Computed values

clean Si(100)-p(2×2) asymmetric-dimer surface after addition of 13.5 F/nm², one impact of a neutral 25 eV Kr atom, normal incidence (θ = 0°), target point 0.1 Å from the highest Si atom, passing 1.30 Å from F 0.8 Å above the top and 1.50 Å from F 0.6 Å above the top, slab held at 0 K, depth below the uppermost host atom (negative values above it); r2SCAN molecular dynamics (remark: one trajectory, not a mean); distance from the projectile to the nearest atom at 88 fs 2.71 Å; distance from the projectile to the nearest atom at 130.3 fs 2.80 Å; distance from the projectile to the nearest atom at 171.8 fs 3.23 Å; distance from the projectile to the nearest atom at 212.2 fs 3.09 Å; distance from the projectile to the nearest atom at 253.8 fs 3.19 Å; distance from the projectile to the nearest atom at 295.8 fs 3.72 Å
rearranged NH₂/NH-functionalized a-Si₃N₄ surface, one impact of a neutral 25 eV Cl atom, normally incident, aimed 1.12 Å from N at depth 4.2 Å and 0.41 Å from Si at depth 5.2 Å, substrate temperature 0 K, depths relative to the highest substrate atom, negative above it; r2SCAN molecular dynamics (remark: one trajectory, not a mean; a learned potential made the glass); distance from the projectile to the nearest atom at 0.8 fs 2.97 Å; distance from the projectile to the nearest atom at 6.1 fs 2.53 Å; distance from the projectile to the nearest atom at 11.4 fs 2.17 Å; distance from the projectile to the nearest atom at 16.8 fs 2.02 Å; distance from the projectile to the nearest atom at 22.1 fs 2.15 Å; distance from the projectile to the nearest atom at 27.5 fs 2.36 Å